Computed values

Compound  Space group  System  Theory  Remark  Result
Si(100)-(2×1) slab with one OH at the same end of every dimer in a row and one H at the opposite end  -  C atom (bonded to 3 H and Al; one of 3 alike) of intact adsorbed AlMe3, coverage 0.85 per nm²  r2SCAN+rVV10  at best metastable, as a reacted form is lower  minimum bond distance r_min(C–H) 1.09 angstrom; max. C-H bond distance 1.10 angstrom; C–Al bond length 1.98 angstrom; height z (z = 0 at the top heavy atom of the adsorbate-free surface) 1.0 angstrom
Si–Si bond-breaking reaction of NH4⁺/F⁻ with Si(SiH3)F2-SiH3, a cluster model for silicon, in water  -  3 further explicit waters, etchant at 1 mol/L, its parts already together, associative path  DLPNO-CCSD(T)/CBS//B3LYP-D4 plus ωB97M-V/SMD solvation  this method missed its lab check; in ωB97M-V/SMD it lies below a neighboring minimum, so is no barrier from that side  G(TS3, 2 H transfers) − ΣG(isolated reactants) at 25 °C 52.8 kJ mol⁻¹
single Zr atom on S-deficient freestanding monolayer 1T-SnS2, one S atom removed from the top surface  -  where it lands from below  r2SCAN+rVV10  this method missed its lab check  vertical displacement from the sheet midplane, upward positive -2.37 angstrom
wurtzite CdS  -  Mo atom occupying a Cd lattice site (Mo_Cd)  r2SCAN+rVV10  -  minimum Mo–S interatomic distance in charge state +2 2.32 angstrom; magnitude of the Mo displacement from its lattice site for defect charge +2 0.02 angstrom; minimum Mo–S interatomic distance in charge state +1 2.38 angstrom; magnitude of the Mo displacement from its lattice site for defect charge +1 0.13 angstrom
Al2MgO4 spinel  Fd-3m  Cu atom occupying a Mg lattice site (Cu_Mg)  G₀W₀@r2SCAN + r2SCAN relaxation energies  less sure for a partly filled d or f shell; the host's gap may be too narrow; not converged with the cell's size; not checked against measurements  (-/0) CTL above the VBM 5.46 eV
CH2CH(O)CH2NC adsorbed on Ni-terminated δ-Ni2Si(100) (axes b < a < c)  -  -  RPBE//rev-vdW-DF2  the same calculation in rev-vdW-DF2 missed its lab check  E_f (vs. CH4(g), NH3(g), H2O(g), H2(g)) 6.53 eV
Ir  Fm-3m  free-standing 1.09 nm thick (110) film, 8 atomic layers, with 9.5 H atoms/nm² adsorbed in an ordered layer on the top face, 300 K, current along [001]  DFT (r2SCAN)  not checked against measurements  ballistic conductance per width G/W at -0.2 eV relative to the Fermi level 13.8 G₀/nm; ballistic conductance per width G/W at -0.1 eV relative to the Fermi level 15.5 G₀/nm; ballistic conductance per width G/W at +0.1 eV relative to the Fermi level 13.3 G₀/nm; ballistic conductance per width G/W at +0.2 eV relative to the Fermi level 14.6 G₀/nm
C  Fd-3m  Al on C's site next to As on C's site, in its lowest form at each charge  DFT (r2SCAN)  the pair may not be bound  lowest principal value of the elastic dipole tensor for q = +1, E_F = E_VBM (positive = expansive) 30.6 eV; intermediate principal component of the defect elastic dipole in charge state +1, Fermi energy at the valence-band maximum, positive for a defect that expands the host 65.1 eV; highest principal component of the elastic dipole tensor, P_max (charge state +1, Fermi level at the valence band maximum, positive for expansion of the host) 65.1 eV
the gas-phase reaction ZrBr2 → ZrBr + Br  -  -  ωB97M-V//PBE0-D3(BJ)  not checked against measurements; a ground state's spin is unsure; spin-orbit coupling is treated only roughly  bond dissociation enthalpy (BDE) at 298 K 445.9 kJ mol⁻¹; reaction Gibbs free energy at 298 K and 1 bar 413 kJ mol⁻¹; reaction Gibbs free energy at 500 K and 1 bar 390 kJ mol⁻¹; reaction Gibbs free energy at 700 K and 1 bar 366 kJ mol⁻¹
CH3NCH2 adsorbed on the Mo(321) surface  -  -  rev-vdW-DF2  -  ΔE_ZPE,ads 0 eV; q_Bader(ads) -0.86 e; Δφ on adsorption at 1.11 nm² per adsorbate -0.46 eV; upper end of the adsorbate's harmonic vibrational spectrum 3003 cm-1
amorphous In-Ga-Zn oxide (In:Ga:Zn = 4:1:1)  -  O atom (bonded to 3 In; to 4 In without the defect; 2.56 Å from the defect) at an O vacancy holding one H (charge -1; as H on metal; the missing O was bonded to 3 In and 1 Ga; nearest metals In at 2.2 Å, In at 2.2 Å, Ga at 2.6 Å, In at 2.9 Å and In at 3.0 Å)  LAK on r2SCAN geometries  such values missed their lab check; a learned potential made the glass; metals trap two of the electrons, and in HSE06 such forms are almost never as stable as charge +1; includes a lasting rearrangement of the glass  ¹⁷O quadrupole coupling C_Q (eQV_zz/h) 3.31 MHz
the gas-phase dissociation C5F12 → n-C3F7 + C2F5  -  parent molecule: perfluoropentane  B2GP-PLYP-D3(BJ)//ωB97X-D3(BJ)  not checked against measurements  ΔE_diss(0 K) 3.52 eV
half-Heusler LiInSn  F-43m  r2SCAN structure  HSE06 + Boltzmann transport with a constant mean free path  the same calculation in r2SCAN missed its lab check; its Fermi surface is small, so slight doping could change this greatly  low-field Hall coefficient R_0 at T = 295 K -210 ×10⁻¹⁰ m³/C
reaction SiH2OC(CH3)(CHC(CH3)(O))* → SiHOC(CH3)(CHC(CH3)(O))* + H* on Ni/Si-terminated NiSi(010) (axes b < a < c)  -  -  r2SCAN+rVV10//rev-vdW-DF2  the same calculation in rev-vdW-DF2 missed its lab check  activation energy from the adsorbed reactant 0.12 eV
an isolated pair of neutral Li and Y atoms  -  lowest electronic state found, classical scattering by the repulsive part of the potential, Y striking Li at rest, by laboratory energy  scalar-relativistic r2SCAN  not checked against measurements  nuclear stopping cross-section ε_n at an incident energy of 1381 eV 389 eV Å²; nuclear stopping cross-section ε_n at an incident energy of 4143 eV 578 eV Å²; nuclear stopping cross-section ε_n at an incident energy of 13811 eV 795 eV Å²; nuclear stopping cross-section ε_n at an incident energy of 41432 eV 867 eV Å²
gas-phase dissociative ionization e⁻ + EtCp → C7H8⁺ (SMILES CCC1=CC=C[C]1) + H + 2 e⁻  -  parent molecule: ethylcyclopentadienyl radical  CCSD(T)//ωB97X-D3(BJ)  not checked against measurements; a ground state's spin is unsure  0 K thermochemical limit for the reaction 13.00 eV
amorphous In-Ga-Zn oxide (In:Ga:Zn = 1:2:1)  -  Zn atom (bonded to 4 O; to 5 O without the defect; 2.53 Å from the defect) at an O vacancy holding one H (charge +1; as H on metal; the missing O was bonded to 1 In, 1 Ga and 1 Zn; nearest metals Ga at 1.8 Å, In at 2.1 Å, Zn at 2.5 Å, Ga at 2.8 Å and Zn at 3.4 Å)  DFT (r2SCAN)  such values missed their lab check; a learned potential made the glass  ⁶⁷Zn quadrupolar coupling constant C_Q -29.2 MHz; quadrupolar asymmetry parameter η_Q 0.64
amorphous oxide with a metal composition of In:Ga:Zn = 1:1:2  -  O atom (bonded to 2 In and 2 Zn; 2.75 Å from the defect) at an O vacancy holding one H (charge +1; as H on metal; the missing O was bonded to 1 In and 2 Zn; nearest metals Zn at 1.8 Å, Zn at 1.9 Å, In at 2.8 Å, Zn at 2.8 Å and Zn at 3.3 Å)  LAK on r2SCAN geometries  such values missed their lab check; a learned potential made the glass; the sign means little, as η is near 1  ¹⁷O quadrupole coupling C_Q (eQV_zz/h) -2.87 MHz
α-SiO2(0001) (quartz, bare siloxane termination + 2.8 adsorbed HCl per nm²)  -  1.44 nm² cell  r2SCAN+rVV10  a rebuilt layer, which a real surface needn't reach; from a provisional projection  arithmetic mean of the Cl-Si ICOHP over added Cl atoms bonded to 1 Si -8.38 eV; mean ICOBI per Cl–Si bond, added Cl with 1 Si neighbors 0.93
gaseous MoCl(NCMe)  -  name: (acetonitrile)chloromolybdenum  B2GP-PLYP-D3(BJ)//ωB97X-D3(BJ)  not checked against measurements  vertical detachment energy of the anion 1.68 eV
gas-phase reaction GeH3(OiPr) → GeH2 + iPrOH  -  -  transition-state theory on ωB97M-V//PBE0-D3(BJ)  not checked against measurements  log10 of the first-order rate coefficient at the high-pressure limit, in s⁻¹, at 200 °C -12.6; log10 of the first-order rate coefficient at the high-pressure limit, in s⁻¹, at 300 °C -8.0; log10 of the first-order rate coefficient at the high-pressure limit, in s⁻¹, at 400 °C -4.8
excess Ir atom in non-crystalline Al2O3  -  charge 0, mean over cells' lowest sites  DD-PBE0 on r2SCAN geometries  not checked against measurements; a learned potential made the glass  solution energy referenced to the isolated Ir atom -2.00 eV
GaN  -  complex of a Mn atom occupying a Ga lattice site and an interstitial H atom (Mn_Ga–H_i), charge 0, C3v symmetry  RPBE at r2SCAN's lattice  -  length of the defect's H-N bond 1.024 angstrom
Al(CH3CH(CH3)O)(C2H5) adsorbed on Al-terminated γ-TiAl(110)  -  -  RPBE//rev-vdW-DF2  the same calculation in rev-vdW-DF2 missed its lab check  ΔE_f [Al(s), CH4(g), H2O(g), H2(g) reference] 2.59 eV